DFT results

crystal; space group; case; functional; remark; result
c-elemental silicon; -; Nb_i center, charge +1, spin 1, about C3v symmetry, nucleus: Si with 4 Si at 2.35 to 2.36 Å, 4.52 Å from the atom with the most spin, mean of 3 alike; HSE; sensitive to the k-mesh; "net spin on the atom (in its Voronoi cell) 0.003 electrons; net s spin on the atom (in its PAW sphere) -0.001 electrons; net p spin on the atom (in its PAW sphere) -0.004 electrons; net d spin on the atom (in its PAW sphere) 0.002 electrons"
monoclinic HfO2; P21/c; interstitial Mo, charge +3, spin 1/2, about C1 symmetry, nucleus: Hf with 7 O at 2.04 to 2.25 Å, 3.87 Å from the atom with the most spin; r2SCAN on HSE06 geometries; -; net spin on the atom (in its Voronoi cell) 0.003 electrons
beta-trisilicon tetranitride; P6_3/m, hexagonal; Sb_N center, charge -1, spin 1/2, on the N site with 3 Si at a mean 1.74 Å, about Cs symmetry, nucleus: Si with 4 N at 1.68 to 1.75 Å, 3.1 Å from the atom with the most spin, mean of 2 alike; HSE; this charge is never the stable one; "net spin on the atom (in its Voronoi cell) 0.030 electrons; net s spin on the atom (in its PAW sphere) 0.011 electrons; net p spin on the atom (in its PAW sphere) 0.015 electrons; net d spin on the atom (in its PAW sphere) 0.003 electrons"
4H-SiC; P63mc; Si on C's site next to a vacancy of C, 4H polytype, charge +1, spin 1/2, on the quasi-cubic site of C and the quasi-cubic site of C, about C1 symmetry, nucleus: Si with 3 C at 1.85 to 1.89 Å, 3.2 Å from the atom with the most spin; r2SCAN on HSE06 geometries; -; net spin on the atom (in its Voronoi cell) 0.162 electrons